## Ni substituting for Al at the coincidence interface of Al-terminated θ-CuAl2(001) with O-terminated α-quartz SiO2(0001), most stable site, one solute atom per 1.08 nm², matched at 3:5 surface cells, rotated by 15°, SiO2 strained by 3.5% and -0.4%
r2SCAN results
remark: an idealized interface, with no sites tried inside the SiO2; the partner has distorted
smallest Ni-Al spacing around the Ni solute: 2.30 Å
smallest Ni-Cu spacing around the Ni solute: 2.65 Å
atomic volume of the Ni solute (Voronoi): 13.6 Å³